Simulation summary

Calculations on a Cu dopant on an Au site (next to 4 Ag and 8 Au) in tetragonal Au₅Ag₄ (I4/mmm, No. 139) (1 in 15) with PBEsol yield a substitution energy of 0.19 eV.
Calculations on a C dopant on a N site (site 3 of 6) in monoclinic Hf₂Zr₂N₃ (Cm, No. 8) (1 in 18) with PBEsol yield a substitution energy of 1.85 eV.
Calculations on a Cd dopant on a Ge site (site 1 of 2) in orthorhombic GeS₂ (Fdd2, No. 43) (1 in 12) with PBEsol+D3 (remark: doubtful: it includes the strain energy of another functional's geometry) yield a substitution energy of 1.34 eV.
Calculations on an Al dopant on a Ge site (6-fold site) in tetragonal EuCoGe₃ (I4mm, No. 107) (1 in 15) with PBEsol yield a substitution energy of 0.11 eV.
Calculations on a Pt dopant on a Rh site in tetragonal CaRh₂P₂ (I4/mmm, No. 139) (1 in 10) with PBEsol yield a substitution energy of 0.63 eV.
With PBEsol, we obtain for a Ru dopant on a Rh site in tetragonal Ir₂RhGa₄ (I4/mmm, No. 139) (1 in 4) a substitution energy of 0.50 eV.
Calculations on a K dopant on a Sr site in hexagonal Sr₂H₃NO₆ (P6̄2m, No. 189) (1 in 4) with PBEsol yield a substitution energy of 5.23 eV.
Calculations on P substituting for Se (site 3 of 5) in Cd3Hg2Se5 (Cm) (1 in 15) with LDA (remark: doubtful: it includes the strain energy of another functional's geometry) yield a substitution energy of 1.81 eV.
Calculations on an As dopant on a Se site in trigonal Hf₂TiS₄Se₂ (P3̄m1, No. 164) (1 in 8) with LDA (remark: doubtful: it includes the strain energy of another functional's geometry) yield a substitution energy of 1.93 eV.
Calculations on a Zn dopant on a Hf site in monoclinic HfSi₂ (C2/c, No. 15) (1 in 10) with PET-OMAD-S (machine-learned potential) yield a substitution energy of 3.57 eV.
With BEEF-vdW, we obtain for a Bi dopant on a vanadium site (site 2 of 3) in trigonal Ba₅V₅O₁₄ (P3̄m1, No. 164) (1 in 5) a substitution energy of 3.65 eV.
Calculations on a W dopant on a Mo site in cubic MoNi₅ (F4̄3m, No. 216) (1 in 4) with WC (remark: doubtful: it includes the strain energy of another functional's geometry) yield a substitution energy of -0.14 eV.